Simulation summary

In4CN3 [Pm-3m], on the lattice of Zr4CN3 by TPSS => D(E) averaged from about 0.2 eV below to about 0.2 eV above EF 0.312 states/eV per atom
PdNi3Si2 [P-3m1] by DFT (PBE) (remark: doubtful: the average over energy may be far from the value at the Fermi level itself, and can even change the other way) => D(E) averaged from about 0.2 eV below to about 0.2 eV above EF 0.556 states/eV per atom
TaCu [C2/m] by DFT (PBE) => D(E) averaged from about 0.2 eV below to about 0.2 eV above EF 0.749 states/eV per atom
GeSb2Se2Te2 [R-3m], -1.5% biaxial strain in the (0001) plane by r²SCAN+rVV10 => D(E) averaged from about 0.2 eV below to about 0.2 eV above EF 0.135 states/eV per atom
WMoN2 [P-3m1], +2.25% shear strain between [1-100] and [0001] by DFT (PBEsol) => D(E) averaged from about 0.2 eV below to about 0.2 eV above EF 0.432 states/eV per atom, mean carrier speed at the Fermi energy 7.425 10⁵ m/s, elastic strain energy 4.670 meV atom⁻¹, shearing stress (τ) 6.740 GPa
TiWN [P3m1] by rVV10 => D(E) averaged from about 0.2 eV below to about 0.2 eV above EF 0.461 states/eV per atom, mean carrier speed at the Fermi energy 4.980 10⁵ m/s
VMoN2 [P4/mmm] by DFT (PBEsol) => D(E) averaged from about 0.2 eV below to about 0.2 eV above EF 0.799 states/eV per atom, degree of spin polarisation around EF 16.41 %, maximum site-projected spin moment 0.455 μ_B
RbGaCuN2 [P-4m2] by PW91 => D(E) averaged from about 0.2 eV below to about 0.2 eV above EF 0.782 states/eV per atom
Mo3Fe3Ga2 [R-3m] by DFT (PBEsol) => D(E) averaged from about 0.2 eV below to about 0.2 eV above EF 0.730 states/eV per atom, degree of spin polarisation around EF 19.72 %, maximum site-projected spin moment 1.978 μ_B
ZrTaGe2 [Pmm2], on the lattice of ZrTaSi2 by DFT (PBE) (remark: doubtful: the average over energy may be far from the value at the Fermi level itself, and can even change the other way) => D(E) averaged from about 0.2 eV below to about 0.2 eV above EF 0.499 states/eV per atom
Pb2Rh2O5 [P4/mmm] by DFT (PBEsol) => D(E) averaged from about 0.2 eV below to about 0.2 eV above EF 0.747 states/eV per atom, degree of spin polarisation around EF -22.33 %, maximum site-projected spin moment 0.577 μ_B
CaMnIrP2 [I-4m2], on the lattice of CaMnCoP2 by AM05 => D(E) averaged from about 0.2 eV below to about 0.2 eV above EF 0.570 states/eV per atom